DFT results

Crystal  Space group  System  Method  Remark  Result
intermetallic PdNiSn2  P4mm  -  PBEsol  -  calculated band gap 0.0 eV
intermetallic Ru5Pt2  Immm  (010) facet, slab thickness = 9.5 Å  HSE06  doubtful: it includes the strain energy of another functional's geometry  surface energy 3.0 J/m2
intermetallic Nb6Mo5Mn  Immm  (001) facet, slab thickness = 13.4 Å  PBEsol  -  density of states within about 0.2 eV of the Fermi level 0.821 states/eV per atom
HfNb3O6  R-3  Lu substituting for Hf, 1 in 4  r2SCAN  doubtful: the moment doesn't fit the electron count, so bands are partly filled on this k-mesh  net spin moment of the cell 0.778 μB; largest spin moment on one atom 0.064 μB